Computed values

A neutral N vacancy (site 3 of 4) in Ta5NbN6 (space group Pmm2) (24-atom cell, from the pure elements) was studied in r2SCAN meta-GGA, where its formation energy equals 5.2 eV.
a (11-20)-oriented carborundum surface (space group R-3m) (13.9 Å film) was studied in DFT (PBE), where its work function equals 4.8 eV. Experiment gives SiC (4H, P63mc) a work function of 4.5 eV.